| crystal | system | theory | mean polar displacement of the anions from their fluorite sites [Å] |
|---|---|---|---|
| polar Pca2₁ phase of ZrO2 with 6.25 cat.% Ga and compensating vacancies on 1.56% of O sites | (111) film, εxx = εyy = 0%, single SQS cell (Zr30Ga2O63) | r2SCAN+rVV10 | 0.239 |
| polar orthorhombic (Pca21) ZrO2 with uncompensated vacancies on 3.12% of the O sites | (111) film at 0% biaxial strain, Zr32O62 cell | r2SCAN+rVV10 | 0.307 |
| polar Pca2₁ phase of Hf0.5Zr0.5O2 with 3.12 cat.% Ba and compensating vacancies on 1.56% of O sites | (001) film, εxx = εyy = 0%, single SQS cell (Zr16Hf15BaO63) | r2SCAN+rVV10 | 0.289 |